* In$_2$GaSb$_3$ (P3m1, trigonal): DFT (LDA) formation energy -0.1 eV/atom
* IrRhPt$_4$Al$_4$ (C2/m, monoclinic): r2SCAN+rVV10 (remark: doubtful: it includes the strain energy of another functional's geometry) formation energy -0.9 eV/atom
* V3Ta2TiC6 (P4mm): AM05 (remark: doubtful: it includes the strain energy of another functional's geometry) formation energy -0.6 eV/atom
* Ir$_5$ZnAl$_4$ (P4/mmm, tetragonal): DFT-HSE06 (remark: doubtful: it includes the strain energy of another functional's geometry) formation energy -1.0 eV/atom